Computed values

We ran PBEsol on a (010) film of K2NaGaAs2 (about 7 Å thick, with Rb for the outermost K) and found that its ionization potential is 1.9 eV. When the (11-20) surface of Rb2K2BeAs2 (space group R-3m) (8.5 Å film) is calculated with HSE06, the ionization potential is 2.9 eV. When the (010) surface of BaScAuS3 (space group P21/m) (3.9 Å film) is calculated with HISS, the ionization potential is 6.2 eV. When a sheet of Hf2SSe3 (space group Pmn21) (1 layer) is calculated with HISS, the ionization potential is 6.5 eV. When the (11$\bar{2}$0) face of trigonal Na$_2$CdSTe (space group P3m1, No. 156) (4.6 Å slab) is calculated with N12-SX, the ionization potential is 4.7 eV. We ran HISS on the (010) face of monoclinic Cd$_5$S$_2$Se$_2$Te (space group Cm, No. 8) (4.3 Å slab) and found that its ionization potential is 6.6 eV. When a sheet of BiIn2SbTe6 (space group Pm) (1 layer) is calculated with LDA (remark: doubtful), the ionization potential is 5.2 eV. When the (100) face of orthorhombic MgHg$_2$Te$_3$ (space group Cmc2$_1$, No. 36) (13.7 Å slab) is calculated with LDA, the ionization potential is 5.5 eV. We ran r2SCAN on the (110) face of monoclinic LaCu$_2$F$_6$ (space group C2/m, No. 12) (7.4 Å slab) and found that its ionization potential is 5.1 eV. We ran r2SCAN+rVV10 on the (110) face of cubic BaF$_2$ (4.3 Å slab) and found that its ionization potential is 7.2 eV. When the (11$\bar{2}$0) face of rhombohedral Pb$_4$SnS$_4$Te (space group R3m, No. 160) (6.3 Å slab) is calculated with PBEsol, the ionization potential is 4.4 eV. We ran r2SCAN+D3(BJ) on the (110) face of cubic Ba$_2$AuSb (space group Fm$\bar{3}$m, No. 225) (8.6 Å slab) and found that its ionization potential is 3.2 eV. When the (001) face of α-Mg$_2$C$_3$ (5.6 Å slab) is calculated with MS-PBEl, the ionization potential is 3.3 eV. We ran PBEsol on the (11-20) surface of CdZn3Te4 (space group R3m) (6.5 Å film) and found that its ionization potential is 5.2 eV. When the (11-20) surface of rhombohedral BaBiO3 (space group R-3) (6.2 Å film) is calculated with vdW-DF2, the ionization potential is 5.7 eV. When the (100) face of tetragonal Rb$_4$GaI$_5$ (space group I4, No. 79) (11.2 Å slab) is calculated with r2SCAN, the ionization potential is 5.2 eV. We ran r2SCAN on the (010) surface of AuSnSbTe3 (space group P21/m) (8.6 Å film) and found that its ionization potential is 4.8 eV. We ran HSEsol on a sheet of P (space group P-3m1) (1 layer) and found that its ionization potential is 6.7 eV. When the (010) face of monoclinic Sr$_2$AlGeP (space group P2$_1$/m, No. 11) (16.9 Å slab) is calculated with HSE06, the ionization potential is 3.7 eV. When the (110) face of orthorhombic SrAg$_2$GeS$_4$ (space group Pmn2$_1$, No. 31) (10.6 Å slab) is calculated with PBEsol, the ionization potential is 5.0 eV. We ran rev-vdW-DF2 on an atomically thin sheet of orthorhombic SnO (space group Pca2$_1$, No. 29) (number of layers: 1) and found that its ionization potential is 5.5 eV. Experimentally, SnO (P4/nmm) has an ionisation energy of 4.65 eV (film, p-type, measured in air, photoelectron spectroscopy in air). We ran MVS on the (11-20) surface of CdZn2S2Se (space group R3m) (9.8 Å film) and found that its ionization potential is 6.3 eV. We ran LDA on an atomically thin sheet of 4H-PbI$_2$ (space group P6$_3$mc, No. 186) (number of layers: 2) and found that its ionization potential is 6.5 eV. We ran HISS on the (010) face of orthorhombic Ga$_2$Al$_3$As$_4$Sb (space group Imm2, No. 44) (8.2 Å slab) and found that its ionization potential is 5.5 eV. We ran PBEsol on the (110) face of monoclinic Li$_2$CaBr$_4$ (space group C2/m, No. 12) (4.0 Å slab) and found that its ionization potential is 6.9 eV. We ran PBEsol on the (111) face of cubic Cs$_2$ThCl$_6$ (space group Fm$\bar{3}$m, No. 225) (6.2 Å slab) and found that its ionization potential is 7.1 eV. When the (010) face of monoclinic LaTaN$_2$O (space group P2$_1$/m, No. 11) (7.8 Å slab) is calculated with r2SCAN, the ionization potential is 4.4 eV. We ran r2SCAN on the (100) face of monoclinic Ag$_2$InGaSe$_2$Te$_2$ (space group C2, No. 5) (9.3 Å slab) (remark: doubtful: the cells may differ in a second way, such as a distortion that only some of them made, so their differences needn't come from the stated change) and found that its ionization potential is 5.5 eV. When an atomically thin sheet of monoclinic RhPoBr (space group C2/m, No. 12) (number of layers: 3) is calculated with rVV10, the ionization potential is 5.0 eV. We ran HSE12 on the (100) surface of ZrTiO4 (space group P-421m) (7.1 Å film) and found that its ionization potential is 8.9 eV. When the (100) face of tetragonal Sr$_2$TiO$_3$F$_2$ (space group P4/nmm, No. 129) (3.8 Å slab) is calculated with HSE06, the ionization potential is 7.0 eV. We ran LDA on the (110) surface of MgVO3 (space group Cmcm) (14.0 Å film) and found that its ionization potential is 4.1 eV.